Calculated properties

compound, symmetry, method, remark, highest zone-center phonon [cm-1]
Ni4As3Bi, "Imm2, no. 44", PET-OMat-S (machine-learned potential), doubtful: it relaxed to a cell whose proportions differ from the given one's by over 8%; without LO-TO splitting, 256
LuHf2Zr, P-6m2, DFT-PBEsol, without LO-TO splitting, 150